Crystal & System & Theory & Remark & Quadrupole interaction constant C_Q of the ⁷¹Ga nucleus [MHz] \\
\hline
underdense amorphous InGaZnO4 of density 4.75 g/cm³ & Ga atom (bonded to 4 O at 1.81 to 1.91 Å) (the 2nd highest in coupling of 3 such), quenched structure 6, no defects & LAK on r2SCAN geometries & such values missed their lab check; a learned potential made the glass; the sign means little, as η is near 1 & 14.6 \\